Calculated properties

At the optB88-vdW level, hexagonal Cu2 La1 (P6/mmm) (at 5 GPa) shows a density of states within about 0.2 eV of the Fermi level of 0.602 states/eV per atom and a mean Fermi velocity of 5.450 10⁵ m/s.
According to DFT-PBE, cubic Au3 Cu1 (Pm-3m) (remark: doubtful) has a density of states within about 0.2 eV of the Fermi level of 0.267 states/eV per atom.
At the DFT-PBEsol level, HfZrCN (P3m1) shows a density of states within about 0.2 eV of the Fermi level of 0.311 states/eV per atom, a mean Fermi velocity of 5.225 10⁵ m/s, a shear modulus (Hill average) of 154.7 GPa, a Young's modulus (Hill average) of 384.5 GPa, an elastic constant C11 of 478.1 GPa and an elastic constant C12 of 154.8 GPa.
At the DFT-PBEsol level, fluorite-type cobalt disilicide (-2% uniaxial strain along [001]) shows a density of states within about 0.2 eV of the Fermi level of 0.338 states/eV per atom, a mean Fermi velocity of 7.486 10⁵ m/s, a Drude plasma energy (mean over directions) of 6.483 eV, a Drude plasma energy (in the basal plane) of 6.544 eV, a Drude plasma energy (along c) of 6.358 eV and a resistivity times mean free path, ρλ (mean over directions) of 9.162 10⁻¹⁶ Ω m². As measured, unstrained CoSi2 (Fm-3m) has a plasma energy of 5.8 eV (optical).
According to RPBE, cubic N1 Sb1 Zn3 (Pm-3m) has a density of states within about 0.2 eV of the Fermi level of 0.208 states/eV per atom.
According to MS2, AlB2-type HfB2 (P6/mmm) has a density of states within about 0.2 eV of the Fermi level of 0.100 states/eV per atom.
At the DFT-PBE level, rock-salt HfN (Fm-3m) (at 10 GPa) shows a density of states within about 0.2 eV of the Fermi level of 0.286 states/eV per atom and a mean Fermi velocity of 11.54 10⁵ m/s.
According to SCAN, Heusler YCu2In (Fm-3m) has a density of states within about 0.2 eV of the Fermi level of 0.309 states/eV per atom and a mean Fermi velocity of 7.352 10⁵ m/s.